Calculations on the Sr_La defect (10-fold site) in La3Ir2 (No. 148) (11.1% Sr) with AM05 yield a density of states within about 0.4 eV of the Fermi energy of 0.679 states/eV per atom.